Relaxed structures from a DFT study of Ge substituting for Rh at the Σ3 (112)[1-10] symmetric tilt grain boundary in CsCl-type RhAl

They can include metastable forms and reference structures, such as a clean host or a free molecule. Learned potentials proposed many of the starting structures, and made any amorphous part.

A periodic cell (Al96GeRh95), relaxed in r2SCAN with the first 24 atoms held:
192
Lattice="8.4246 5.159 0 -8.4246 5.159 0 0 0 29.5467" pbc="T T T"
Rh -2.107 2.631 0
Rh 2.106 2.631 0
Al -6.319 5.204 0
Al -2.106 5.204 0
Al 2.106 5.204 0
Al 6.318 5.204 0
Rh -2.106 7.79 0
Rh 2.106 7.79 0
Al 0 1.769 1.339
Al -4.212 6.928 1.339
Al 0 6.928 1.339
Al 4.212 6.928 1.339
Rh -4.213 4.329 1.374
Rh 0 4.329 1.374
Rh 4.213 4.329 1.374
Rh 0 9.488 1.374
Al 0 1.769 28.207
Rh -4.213 4.329 28.173
Rh 0 4.329 28.173
Rh 4.213 4.329 28.173
Al -4.212 6.928 28.207
Al 0 6.928 28.207
Al 4.212 6.928 28.207
Rh 0 9.488 28.173
Al -2.105 3.458 2.48
Al 2.107 3.458 2.48
Rh -6.318 6.052 2.51
Rh -2.105 6.052 2.51
Rh 2.107 6.051 2.509
Rh 6.32 6.051 2.51
Al -2.105 8.617 2.481
Al 2.107 8.617 2.481
Al 0.002 0.014 3.727
Al -4.21 5.174 3.727
Al 0.002 5.173 3.727
Al 4.215 5.174 3.726
Rh -4.211 2.589 3.77
Rh 0.002 2.588 3.775
Rh 4.214 2.588 3.775
Rh 0.002 7.746 3.775
Al -2.104 1.722 4.943
Al 2.11 1.722 4.945
Al -2.104 6.881 4.945
Al 2.109 6.881 4.943
Rh -6.317 4.307 4.955
Rh -2.103 4.306 4.954
Rh 2.109 4.305 4.955
Rh 6.322 4.304 4.955
Rh 0.004 0.856 6.175
Al -4.208 3.439 6.165
Al 0.004 3.441 6.175
Al 4.216 3.441 6.173
Rh -4.208 6.015 6.176
Rh 0.004 6.014 6.175
Rh 4.216 6.017 6.169
Al 0.003 8.6 6.175
Rh -2.099 2.572 7.385
Rh 2.112 2.573 7.39
Al -6.314 5.153 7.386
Al -2.1 5.153 7.386
Al 2.111 5.152 7.385
Al 6.324 5.152 7.385
Rh -2.102 7.731 7.391
Rh 2.11 7.73 7.385
Al 0.008 1.704 8.598
Rh -4.206 4.282 8.576
Rh 0.004 4.293 8.598
Rh 4.219 4.293 8.592
Al -4.207 6.868 8.604
Al 0.004 6.863 8.597
Al 4.219 6.86 8.59
Rh 0.008 9.452 8.597
Al -2.1 3.427 9.831
Al 2.116 3.423 9.83
Rh -6.303 5.995 9.828
Rh -2.108 5.997 9.828
Rh 2.114 5.998 9.818
Rh 6.324 5.998 9.818
Al -2.102 8.583 9.831
Al 2.115 8.586 9.829
Rh -0.003 2.565 10.988
Al -4.204 5.117 10.995
Al -0.001 5.132 11.047
Al 4.22 5.128 11.037
Rh -4.205 7.7 11.036
Rh 0.02 7.725 10.988
Rh 4.219 7.718 10.99
Al 0.016 10.291 11.046
Al -2.095 1.693 12.288
Al 2.071 1.718 12.277
Rh -6.261 4.283 12.295
Rh -2.146 4.281 12.294
Rh 2.107 4.254 12.266
Rh 6.334 4.253 12.266
Al -2.054 6.876 12.276
Al 2.112 6.852 12.289
Rh 0.01 0.832 13.39
Al -4.202 3.248 13.423
Al -0.007 3.391 13.427
Al 4.22 3.437 13.436
Rh 0.008 5.991 13.39
Rh 4.221 5.954 13.396
Al 0.024 8.549 13.428
Ge -4.204 5.93 13.569
Rh -2.099 2.541 14.782
Rh 2.076 2.567 14.788
Al -6.453 5.099 14.827
Al -1.955 5.098 14.826
Al 2.107 5.131 14.781
Al 6.335 5.13 14.781
Rh -2.056 7.725 14.789
Rh 2.124 7.701 14.782
Al -4.203 3.416 16.105
Al 0.014 3.413 16.128
Al 4.222 3.435 16.112
Rh -4.204 6.016 16.051
Al 0.006 8.572 16.129
Rh -0.018 0.862 16.172
Rh 0.035 6.021 16.172
Rh 4.221 6.013 16.155
Al 2.113 1.722 17.248
Al -2.098 6.881 17.248
Al -2.113 1.724 17.27
Rh -6.304 4.296 17.285
Rh -2.105 4.296 17.284
Rh 2.117 4.287 17.301
Rh 6.324 4.287 17.3
Al 2.13 6.882 17.27
Al 0.005 0.005 18.514
Al -4.205 5.168 18.486
Al 0.01 5.164 18.513
Al 4.22 5.166 18.507
Rh -4.205 7.732 18.526
Rh -4.205 2.598 18.553
Rh 0.003 2.592 18.555
Rh 0.012 7.75 18.556
Al 2.114 3.448 19.721
Al -2.1 3.452 19.726
Rh -6.31 6.026 19.726
Rh -2.102 6.026 19.726
Rh 2.115 6.028 19.738
Rh 6.322 6.027 19.737
Al -2.1 8.607 19.721
Al 2.113 8.611 19.726
Rh 4.218 4.309 20.945
Al -4.207 6.886 20.946
Al 0.006 1.728 20.953
Rh -4.207 4.316 20.951
Rh 0.005 4.314 20.953
Al 0.005 6.887 20.953
Al 4.218 6.888 20.953
Rh 0.006 9.473 20.953
Rh -2.102 2.593 22.165
Rh 2.111 2.592 22.161
Al -6.314 5.172 22.162
Al -2.102 5.173 22.162
Al 2.112 5.171 22.164
Al 6.322 5.171 22.164
Rh -2.102 7.75 22.16
Rh 2.111 7.752 22.165
Rh 0.003 0.87 23.372
Al -4.209 3.458 23.375
Al 0.004 3.456 23.375
Al 4.216 3.456 23.373
Rh -4.209 6.029 23.371
Rh 0.004 6.029 23.372
Rh 4.216 6.028 23.371
Al 0.003 8.615 23.375
Al -2.104 1.733 24.604
Al 2.109 1.733 24.603
Rh -6.316 4.318 24.593
Rh -2.104 4.318 24.593
Rh 2.109 4.317 24.593
Rh 6.321 4.317 24.593
Al -2.104 6.892 24.603
Al 2.109 6.892 24.604
Al 0.002 0.022 25.821
Rh -4.211 2.595 25.772
Rh 0.002 2.596 25.772
Rh 4.214 2.595 25.772
Al -4.211 5.181 25.821
Al 0.002 5.181 25.821
Al 4.215 5.181 25.821
Rh 0.002 7.754 25.772
Rh -6.318 6.056 27.037
Rh -2.105 6.056 27.037
Rh 2.107 6.055 27.037
Rh 6.32 6.056 27.037
Al -2.106 3.463 27.067
Al 2.107 3.462 27.067
Al -2.105 8.622 27.066
Al 2.107 8.622 27.067

A periodic cell (Al96GeRh95), relaxed in r2SCAN with the first 24 atoms held:
192
Lattice="8.4246 5.159 0 -8.4246 5.159 0 0 0 29.5467" pbc="T T T"
Rh -2.107 2.631 0
Rh 2.106 2.631 0
Al -6.319 5.204 0
Al -2.106 5.204 0
Al 2.106 5.204 0
Al 6.318 5.204 0
Rh -2.106 7.79 0
Rh 2.106 7.79 0
Al 0 1.769 1.339
Al -4.212 6.928 1.339
Al 0 6.928 1.339
Al 4.212 6.928 1.339
Rh -4.213 4.329 1.374
Rh 0 4.329 1.374
Rh 4.213 4.329 1.374
Rh 0 9.488 1.374
Al 0 1.769 28.207
Rh -4.213 4.329 28.173
Rh 0 4.329 28.173
Rh 4.213 4.329 28.173
Al -4.212 6.928 28.207
Al 0 6.928 28.207
Al 4.212 6.928 28.207
Rh 0 9.488 28.173
Al -2.106 3.459 2.474
Al 2.107 3.459 2.477
Rh -6.318 6.053 2.506
Rh -2.105 6.054 2.504
Rh 2.107 6.053 2.506
Rh 6.319 6.053 2.505
Al -2.106 8.618 2.476
Al 2.107 8.618 2.476
Al 0.001 0.017 3.721
Al -4.212 5.176 3.72
Al 0.002 5.176 3.72
Al 4.213 5.176 3.721
Rh -4.212 2.589 3.769
Rh 0.001 2.59 3.769
Rh 4.212 2.59 3.769
Rh 0.001 7.75 3.769
Al -2.105 1.726 4.935
Al 2.107 1.726 4.935
Rh -6.317 4.31 4.946
Rh -2.105 4.312 4.939
Rh 2.107 4.31 4.946
Rh 6.32 4.311 4.944
Al -2.105 6.885 4.932
Al 2.108 6.885 4.935
Rh 0.003 0.859 6.166
Al -4.211 3.446 6.161
Al 0.002 3.446 6.161
Al 4.214 3.447 6.163
Rh -4.212 6.019 6.164
Rh 0.004 6.019 6.163
Rh 4.213 6.018 6.167
Al 0.002 8.606 6.163
Rh -2.104 2.585 7.363
Rh 2.108 2.579 7.373
Al -6.316 5.159 7.376
Al -2.103 5.153 7.354
Al 2.108 5.159 7.376
Al 6.321 5.16 7.369
Rh -2.104 7.739 7.365
Rh 2.109 7.738 7.373
Al 0.004 1.714 8.584
Rh -4.211 4.295 8.581
Rh 0.005 4.295 8.581
Rh 4.213 4.298 8.585
Al -4.214 6.872 8.579
Al 0.008 6.872 8.578
Al 4.214 6.873 8.584
Rh 0.005 9.457 8.584
Al -2.102 3.425 9.81
Al 2.105 3.434 9.815
Rh -6.313 6.01 9.808
Rh -2.102 5.994 9.762
Rh 2.107 6.011 9.808
Rh 6.322 6.019 9.781
Al -2.103 8.601 9.796
Al 2.115 8.593 9.814
Rh 0.004 2.565 10.991
Al -4.201 5.142 11.025
Al -0.003 5.141 11.026
Al 4.218 5.148 11.026
Rh -4.208 7.732 10.977
Rh 0.004 7.733 10.976
Rh 4.217 7.724 10.99
Al 0.002 10.308 11.025
Al -2.102 6.84 12.131
Rh 6.323 4.247 12.232
Rh -6.281 4.278 12.245
Rh 2.079 4.277 12.245
Al -2.102 1.675 12.27
Al 2.117 1.693 12.297
Rh -2.102 4.243 12.251
Al 2.105 6.851 12.297
Rh 0 0.801 13.39
Al -4.209 3.376 13.425
Al 0.007 3.377 13.425
Al 4.143 3.428 13.375
Rh -4.127 6.034 13.372
Rh -0.078 6.036 13.371
Rh 4.221 5.96 13.391
Al 0.08 8.588 13.372
Rh -2.098 2.471 14.773
Rh 2.119 2.573 14.774
Al -2.103 4.911 14.773
Al 6.322 5.083 14.774
Al -6.247 5.157 14.773
Al 2.042 5.157 14.773
Ge -2.102 7.447 14.774
Rh 2.108 7.733 14.773
Al -4.209 3.379 16.122
Al 0.006 3.38 16.121
Rh -0.001 0.803 16.157
Al 4.143 3.431 16.171
Rh -4.127 6.037 16.174
Rh -0.08 6.04 16.175
Rh 4.22 5.964 16.156
Al 0.08 8.591 16.174
Al 2.116 1.695 17.25
Al 2.104 6.853 17.249
Al -2.102 1.677 17.277
Rh -2.103 4.245 17.296
Rh 6.322 4.249 17.314
Rh -6.282 4.28 17.302
Rh 2.078 4.279 17.301
Al -2.103 6.842 17.416
Al -4.201 5.144 18.521
Al -0.003 5.144 18.52
Al 4.217 5.15 18.52
Al 0.002 10.31 18.521
Rh 0.003 2.567 18.556
Rh -4.209 7.734 18.57
Rh 0.004 7.735 18.57
Rh 4.217 7.726 18.557
Al -2.103 3.426 19.737
Al 2.105 3.436 19.732
Rh -6.313 6.012 19.738
Rh 2.107 6.013 19.738
Al 2.114 8.595 19.733
Rh -2.102 5.996 19.785
Rh 6.322 6.021 19.766
Al -2.103 8.603 19.751
Al 0.004 1.716 20.962
Rh -4.211 4.297 20.966
Rh 0.005 4.297 20.965
Rh 4.212 4.3 20.962
Al -4.214 6.874 20.968
Al 0.007 6.873 20.968
Al 4.214 6.875 20.962
Rh 0.005 9.459 20.962
Rh -2.104 2.586 22.184
Rh 2.107 2.58 22.173
Al -6.316 5.16 22.171
Al -2.104 5.154 22.193
Al 2.108 5.16 22.17
Al 6.321 5.161 22.178
Rh -2.104 7.741 22.182
Rh 2.109 7.739 22.173
Rh 0.003 0.859 23.38
Al -4.21 3.447 23.385
Al 0.002 3.447 23.385
Al 4.213 3.448 23.384
Rh -4.213 6.02 23.383
Rh 0.004 6.02 23.383
Rh 4.213 6.019 23.38
Al 0.002 8.607 23.384
Al -2.105 1.726 24.612
Al 2.106 1.726 24.611
Rh -6.317 4.309 24.6
Rh -2.105 4.312 24.608
Rh 2.107 4.31 24.6
Rh 6.32 4.312 24.604
Al -2.105 6.886 24.614
Al 2.108 6.885 24.611
Al 0.001 0.018 25.825
Rh -4.212 2.59 25.778
Rh 0.001 2.59 25.778
Rh 4.212 2.591 25.777
Al -4.212 5.177 25.827
Al 0.002 5.176 25.827
Al 4.213 5.176 25.826
Rh 0.001 7.75 25.778
Rh -6.318 6.053 27.04
Rh -2.106 6.054 27.043
Rh 2.107 6.053 27.04
Rh 6.319 6.054 27.041
Al -2.106 3.46 27.072
Al 2.106 3.46 27.07
Al -2.106 8.619 27.071
Al 2.107 8.619 27.07

A periodic cell (Al96GeRh95), relaxed in r2SCAN with the first 24 atoms held:
192
Lattice="8.4246 5.159 0 -8.4246 5.159 0 0 0 29.5467" pbc="T T T"
Rh -2.107 2.631 0
Rh 2.106 2.631 0
Al -6.319 5.204 0
Al -2.106 5.204 0
Al 2.106 5.204 0
Al 6.318 5.204 0
Rh -2.106 7.79 0
Rh 2.106 7.79 0
Al 0 1.769 1.339
Al -4.212 6.928 1.339
Al 0 6.928 1.339
Al 4.212 6.928 1.339
Rh -4.213 4.329 1.374
Rh 0 4.329 1.374
Rh 4.213 4.329 1.374
Rh 0 9.488 1.374
Al 0 1.769 28.207
Rh -4.213 4.329 28.173
Rh 0 4.329 28.173
Rh 4.213 4.329 28.173
Al -4.212 6.928 28.207
Al 0 6.928 28.207
Al 4.212 6.928 28.207
Rh 0 9.488 28.173
Al -2.105 3.461 2.478
Al 2.107 3.459 2.479
Rh -6.317 6.053 2.507
Rh -2.105 6.055 2.505
Rh 2.107 6.053 2.508
Rh 6.319 6.053 2.507
Al -2.105 8.619 2.48
Al 2.107 8.618 2.478
Al 0.001 0.016 3.724
Al -4.21 5.177 3.724
Al 0.002 5.177 3.724
Al 4.215 5.175 3.724
Rh -4.212 2.59 3.771
Rh 0.003 2.589 3.771
Rh 4.213 2.591 3.772
Rh 0.002 7.75 3.772
Al -2.103 1.728 4.936
Al 2.109 1.724 4.941
Rh -6.317 4.309 4.949
Rh -2.103 4.317 4.94
Rh 2.11 4.308 4.949
Rh 6.322 4.31 4.95
Al -2.103 6.885 4.942
Al 2.109 6.883 4.941
Rh 0.003 0.857 6.17
Al -4.209 3.448 6.166
Al 0.004 3.448 6.166
Al 4.218 3.443 6.172
Rh -4.211 6.017 6.17
Rh 0.007 6.017 6.17
Rh 4.217 6.016 6.169
Al 0.002 8.602 6.172
Rh -2.102 2.597 7.353
Rh 2.11 2.575 7.378
Al -6.321 5.151 7.38
Al -2.101 5.164 7.381
Al 2.119 5.151 7.38
Al 6.323 5.161 7.382
Rh -2.101 7.732 7.375
Rh 2.112 7.735 7.378
Al -0.003 1.711 8.585
Rh -4.206 4.297 8.589
Rh 0.006 4.296 8.589
Rh 4.233 4.283 8.591
Al -4.207 6.867 8.595
Al 0.008 6.866 8.595
Al 4.227 6.87 8.585
Rh -0.01 9.443 8.593
Al -2.099 3.445 9.81
Al 2.114 3.422 9.817
Rh -6.33 5.99 9.791
Rh -2.1 6.019 9.819
Rh 2.132 5.989 9.791
Rh 6.325 6.029 9.789
Al 2.113 8.581 9.818
Al -2.099 8.595 9.852
Rh 0.007 2.571 10.991
Al -8.393 5.144 11.013
Al -4.216 5.143 11.034
Al 0.018 5.142 11.034
Al 4.196 5.145 11.011
Rh -4.236 7.705 10.99
Rh 0.04 7.703 10.99
Rh 4.22 7.73 10.991
Al 2.094 1.686 12.296
Al -2.098 1.817 12.265
Rh -6.316 4.261 12.261
Rh -2.098 4.296 12.256
Rh 2.119 4.26 12.26
Al 2.136 6.845 12.296
Al -2.097 6.87 12.289
Ge 6.326 4.387 12.462
Rh -0.037 0.812 13.391
Al -4.209 3.388 13.435
Al 0.013 3.389 13.435
Rh -4.208 5.985 13.392
Rh 0.014 5.985 13.393
Rh 4.266 5.97 13.39
Al 4.151 3.341 13.465
Al 0.078 8.5 13.463
Rh 2.111 2.542 14.793
Rh -2.095 2.557 14.781
Al -6.311 5.129 14.776
Al -2.096 5.134 14.774
Al 2.119 5.13 14.775
Rh -2.094 7.706 14.825
Rh 2.123 7.701 14.793
Al 6.328 5.165 14.955
Al -4.206 3.412 16.118
Al 0.012 3.409 16.118
Al 4.224 3.41 16.129
Al 0.006 8.569 16.128
Rh 0.018 0.848 16.166
Rh -4.201 6.005 16.155
Rh 0.007 6.004 16.154
Rh 4.212 6.009 16.166
Al -2.097 1.721 17.276
Al 2.121 1.714 17.267
Rh -6.311 4.279 17.298
Rh -2.098 4.276 17.29
Rh 2.116 4.279 17.298
Rh 6.326 4.273 17.329
Al -2.097 6.862 17.276
Al 2.107 6.873 17.268
Al -8.412 5.156 18.517
Al -4.206 5.154 18.507
Al 0.009 5.154 18.507
Al 4.214 5.157 18.517
Rh -4.205 2.583 18.559
Rh 0.009 2.582 18.559
Rh -4.204 7.738 18.563
Rh 0.007 7.738 18.562
Al -2.099 3.443 19.727
Al 2.113 3.445 19.729
Rh -6.311 6.02 19.74
Rh -2.099 6.014 19.739
Rh 2.112 6.02 19.74
Rh 6.325 6.019 19.743
Al -2.099 8.597 19.744
Al 2.113 8.604 19.728
Al 0.006 1.723 20.957
Rh -4.207 4.308 20.958
Rh 0.006 4.308 20.958
Rh 4.217 4.308 20.961
Al -4.207 6.88 20.958
Al 0.006 6.88 20.958
Al 4.218 6.882 20.957
Rh 0.007 9.467 20.961
Rh -2.101 2.587 22.168
Rh 2.111 2.587 22.169
Al -6.313 5.167 22.169
Al -2.101 5.165 22.169
Al 2.11 5.167 22.168
Al 6.323 5.167 22.17
Rh -2.101 7.744 22.172
Rh 2.111 7.746 22.169
Rh 0.004 0.866 23.377
Al -4.208 3.452 23.378
Al 0.004 3.452 23.378
Al 4.215 3.453 23.379
Rh -4.208 6.025 23.378
Rh 0.004 6.025 23.378
Rh 4.216 6.025 23.377
Al 0.004 8.612 23.38
Al -2.103 1.73 24.607
Al 2.109 1.731 24.607
Rh -6.315 4.314 24.598
Rh -2.103 4.314 24.597
Rh 2.109 4.315 24.598
Rh 6.321 4.314 24.598
Al -2.103 6.888 24.609
Al 2.109 6.889 24.607
Al 0.002 0.021 25.823
Rh -4.21 2.594 25.774
Rh 0.001 2.594 25.775
Rh 4.214 2.594 25.775
Al -4.21 5.179 25.823
Al 0.002 5.179 25.823
Al 4.214 5.179 25.823
Rh 0.002 7.753 25.775
Rh -6.317 6.055 27.039
Rh -2.105 6.055 27.039
Rh 2.107 6.055 27.039
Rh 6.319 6.055 27.039
Al -2.105 3.461 27.069
Al 2.107 3.462 27.068
Al -2.105 8.621 27.069
Al 2.107 8.621 27.069

A slab (Al96GeRh95), relaxed in r2SCAN with the first 24 atoms held:
192
Lattice="8.4246 5.159 0 -8.4246 5.159 0 0 0 41.01" pbc="T T F"
Rh -4.213 4.344 18.525
Rh 0 4.344 18.525
Rh 4.213 4.344 18.525
Rh 0 9.503 18.525
Al 0 1.785 18.557
Al -4.212 6.944 18.557
Al 0 6.944 18.557
Al 4.212 6.944 18.557
Rh -2.107 2.648 19.896
Rh 2.106 2.648 19.896
Al -6.319 5.22 19.896
Al -2.106 5.22 19.896
Al 2.106 5.22 19.896
Al 6.318 5.22 19.896
Rh -2.106 7.807 19.896
Rh 2.106 7.807 19.896
Al 0 1.784 21.236
Al -4.212 6.943 21.236
Al 0 6.943 21.236
Al 4.212 6.943 21.236
Rh -4.213 4.344 21.27
Rh 0 4.344 21.27
Rh 4.213 4.344 21.27
Rh 0 9.503 21.27
Al -0.002 3.412 6.515
Al -0.02 8.572 6.516
Rh -0.031 0.826 6.604
Al 4.202 3.456 6.59
Al -4.223 3.62 6.561
Rh 0.011 5.984 6.604
Rh -4.222 6.071 6.589
Al 2.08 1.666 7.532
Al -2.099 6.825 7.532
Al -2.132 1.641 7.558
Rh -6.328 4.205 7.644
Rh -2.118 4.205 7.645
Al 2.112 6.8 7.559
Rh 2.117 4.236 7.678
Rh 6.287 4.237 7.679
Al 4.202 5.174 8.764
Rh 4.202 7.691 8.848
Rh -0.013 2.562 8.927
Al -0.012 5.147 8.868
Al -4.223 5.171 8.868
Rh -4.223 7.731 8.938
Rh -0.007 7.721 8.928
Al -0.008 10.306 8.868
Al -2.124 3.434 10.037
Al 2.105 8.593 10.037
Al 2.098 3.434 10.053
Rh -6.329 6.016 10.098
Rh -2.114 6.016 10.098
Rh 2.111 6.015 10.097
Rh 6.294 6.015 10.097
Al -2.117 8.593 10.054
Al -0.015 1.716 11.297
Rh -4.221 4.3 11.305
Rh -0.006 4.3 11.306
Rh 4.204 4.301 11.304
Al -4.22 6.879 11.306
Al -0.001 6.876 11.297
Al 4.204 6.882 11.281
Rh -0.012 9.46 11.306
Rh -2.116 2.598 12.516
Rh 2.097 2.594 12.522
Al -6.326 5.17 12.503
Al -2.112 5.17 12.503
Al 2.102 5.169 12.502
Al 6.308 5.169 12.502
Rh -2.111 7.753 12.523
Rh 2.101 7.757 12.516
Rh -0.008 0.873 13.723
Al -4.218 3.46 13.722
Al -0.007 3.459 13.722
Al 4.207 3.462 13.717
Rh -4.218 6.034 13.728
Rh -0.004 6.032 13.723
Rh 4.206 6.034 13.719
Al -0.005 8.618 13.722
Al -2.112 1.742 14.947
Al 2.101 1.742 14.95
Rh -6.323 4.327 14.944
Rh -2.111 4.327 14.944
Rh 2.102 4.327 14.944
Rh 6.313 4.328 14.945
Al -2.11 6.901 14.95
Al 2.102 6.9 14.947
Rh -4.216 2.606 16.123
Rh -0.004 2.606 16.123
Rh 4.209 2.608 16.125
Rh -0.003 7.764 16.123
Al -0.004 0.032 16.169
Al -4.216 5.192 16.171
Al -0.003 5.191 16.169
Al 4.209 5.192 16.168
Al -2.108 3.475 17.414
Al 2.105 3.476 17.413
Rh -6.321 6.069 17.387
Rh -2.108 6.068 17.387
Rh 2.104 6.068 17.387
Rh 6.317 6.069 17.387
Al -2.107 8.635 17.413
Al 2.105 8.634 17.414
Al -2.107 3.477 22.377
Al 2.105 3.476 22.377
Rh -6.32 6.07 22.407
Rh -2.107 6.07 22.407
Rh 2.104 6.07 22.406
Rh 6.317 6.071 22.406
Al -2.107 8.636 22.377
Al 2.105 8.636 22.377
Al -0.002 0.035 23.625
Al -4.215 5.194 23.624
Al -0.003 5.194 23.625
Al 4.21 5.194 23.623
Rh -4.215 2.609 23.671
Rh -0.002 2.609 23.672
Rh 4.21 2.609 23.671
Rh -0.002 7.768 23.672
Al -2.109 1.745 24.841
Al 2.103 1.744 24.84
Al -2.11 6.903 24.841
Al 2.102 6.903 24.841
Rh -6.322 4.328 24.852
Rh -2.11 4.328 24.852
Rh 2.103 4.328 24.851
Rh 6.316 4.328 24.85
Rh -0.004 0.882 26.072
Al -4.217 3.467 26.073
Al -0.004 3.467 26.075
Al 4.208 3.465 26.072
Rh -4.217 6.04 26.071
Rh -0.005 6.041 26.072
Rh 4.208 6.04 26.068
Al -0.005 8.626 26.076
Rh -2.111 2.598 27.281
Rh 2.101 2.596 27.281
Al -6.324 5.178 27.283
Al -2.111 5.179 27.283
Al 2.1 5.178 27.281
Al 6.314 5.178 27.281
Rh -2.112 7.756 27.28
Rh 2.1 7.758 27.282
Al -0.005 1.736 28.512
Rh -4.219 4.321 28.49
Rh -0.006 4.322 28.492
Rh 4.206 4.319 28.485
Al -4.218 6.893 28.511
Al -0.008 6.895 28.512
Al 4.206 6.89 28.497
Rh -0.007 9.482 28.492
Al -2.11 3.444 29.714
Al 2.099 3.442 29.713
Rh -6.327 6.021 29.709
Rh -2.111 6.021 29.709
Rh 2.099 6.025 29.703
Rh 6.311 6.025 29.703
Al -2.113 8.601 29.713
Al 2.096 8.603 29.714
Rh -0.006 2.591 30.909
Rh 4.204 2.588 30.906
Rh 4.205 7.737 30.897
Rh -0.01 7.75 30.909
Al -0.013 0.007 30.975
Al -4.22 5.167 30.963
Al -0.002 5.166 30.975
Al 4.205 5.154 30.953
Rh -6.341 4.274 32.107
Rh -2.1 4.275 32.107
Rh 2.106 4.289 32.095
Rh 6.302 4.29 32.094
Al -2.109 1.703 32.153
Al 2.094 1.715 32.156
Al -2.112 6.875 32.156
Al 2.093 6.861 32.152
Al -4.219 3.454 33.343
Rh -4.221 5.973 33.339
Rh -0.01 0.807 33.355
Rh 4.204 5.948 33.357
Rh -0.007 5.965 33.356
Al -0.004 3.404 33.52
Al 4.205 3.402 33.504
Al -0.011 8.564 33.52
Rh 2.102 2.551 34.428
Rh -2.117 7.709 34.427
Rh -2.172 2.535 34.468
Al -6.301 5.128 34.535
Al -2.142 5.127 34.536
Al 2.07 5.125 34.497
Al 6.34 5.125 34.497
Rh 2.158 7.694 34.466
Ge 4.205 7.467 35.714
